Simulation summary

1. Cd5ZnS2Se4 in P31m, neutral S-on-Cd antisite defect (next to 1 S and 3 Se), pure-element reservoirs, 36-atom supercell: PBEsol formation energy 3.29 eV
2. Mo3Pt2Cu3 in P-4m2, neutral Cu vacancy (next to 4 Cu, 4 Mo and 4 Pt), pure-element reservoirs, 32-atom supercell: BLYP (remark: doubtful: it includes the strain energy of another functional's geometry) formation energy 0.55 eV
3. In7P5Sb2 in P1, neutral H interstitial defect, pure-element reservoirs, 28-atom supercell: r2SCAN+rVV10+SOC (remark: doubtful: it includes the strain energy of another functional's geometry) formation energy 1.50 eV
4. Cd3Zn3Se5Te in Cm, neutral Te-on-Se antisite defect (site 2 of 5), pure-element reservoirs, 36-atom supercell: LDA (remark: doubtful: it includes the strain energy of another functional's geometry) formation energy 0.43 eV
5. Sr2CaSnTe4 in P2/m, neutral Ca vacancy, pure-element reservoirs, 32-atom supercell: r2SCAN formation energy 5.68 eV
6. Pb3Se2Te in P2/m, neutral Te vacancy, pure-element reservoirs, 24-atom supercell: PBEsol formation energy 1.84 eV
7. IrCu8 in I4/mmm, neutral Ir-on-Cu antisite defect (next to 11 Cu and 1 Ir), 27-atom host supercell, Ir-rich regime: vdW-DF2 (remark: doubtful: it includes the strain energy of another functional's geometry) formation energy 1.17 eV
8. MgLa7 in Fm-3m, neutral Mg-on-La antisite defect (next to 12 La), 32-atom host supercell, Mg-rich regime: SevenNet-0 (machine-learned potential) formation energy -0.22 eV
9. Sc14HfTi in Amm2, neutral Hf self-interstitial, pure-element reservoirs, 32-atom supercell: HSE06 (remark: doubtful: it includes the strain energy of another functional's geometry) formation energy 1.81 eV
10. Nb4VSi3 in C2/c, neutral vanadium vacancy, pure-element reservoirs, 32-atom supercell: PET-OMat-S (machine-learned potential) formation energy 2.62 eV
11. Ge3Si4 in I-4m2, neutral Ge vacancy (site 4 of 4), 28-atom cell, Ge-rich: optB86b-vdW (remark: doubtful: it includes the strain energy of another functional's geometry) formation energy 2.80 eV
12. SrZn3Sb3 in R-3, neutral Zn self-interstitial, pure-element reservoirs, 28-atom supercell: PBEsol formation energy -0.29 eV
13. Sc5GaTe4 in I4/m, neutral Sc vacancy (next to 1 Ga and 5 Te), 30-atom cell, from the pure elements: PET-OMAD-S (machine-learned potential) formation energy 1.84 eV
14. BaCuSnSb in P21/m, neutral Ba vacancy, pure-element reservoirs, 32-atom supercell: HSE06 (remark: doubtful: it includes the strain energy of another functional's geometry) formation energy 3.54 eV
15. CdSb2 in I4122, neutral Cd interstitial, 24-atom cell, Cd-rich: r2SCAN+D3(BJ) formation energy 0.91 eV
16. Cs2Hg3Se4 in C2/m, neutral Cs self-interstitial, pure-element reservoirs, 36-atom supercell: PBEsol+D3(BJ) (remark: doubtful: it includes the strain energy of another functional's geometry) formation energy -0.49 eV